wurtzite ZnTe (P63mc), +3% biaxial strain in the (11-20) plane
functional: DFT (PBEsol)
hole mass (harmonic mean over directions): 0.197 m_e
energy relative to the unstrained cell: 13.76 meV/atom
mean in-plane stress, positive in tension: 2.773 GPa
observed: unstrained ZnTe (phase not stated): hole mass = 0.6 m_e (directional geometric average mass)

Co1 Fe3 Mn3 Pt1 (P4mm)
functional: BEEF-vdW
remark: doubtful
density of states within about 0.2 eV of the Fermi level: 1.247 states/eV per atom
spin polarisation near the Fermi level: -10.53 %
largest spin moment on one atom: 2.207 μB

As2 Sb1 Sc4 Se1 (P2/m)
functional: PET-OMat-S (machine-learned potential)
lowest optical phonon at the zone centre (negative if imaginary): 90.14 cm⁻¹

Co3 Ta1 (I4/mmm)
functional: DFT (PBEsol)
energy of formation: -0.22 eV/atom